Computed values

Q: What does HISS give for interstitial O near the interface of monoclinic HfO2(001) on amorphous SiO2 (6.3 Å into the monoclinic HfO2 from interface 1, bonded to 3 Hf + 1 O at charge +2, bonded to 3 Hf at charge -2) (remark: one site in one model; shallow levels aren't counted; the defect moves or rebonds away from this site; its depth differs with its charge)?
A: The stable charge with the Fermi level at the VBM of monoclinic HfO2 is 2 e and the stable charge with the Fermi level at the CBM of monoclinic HfO2 is -2 e.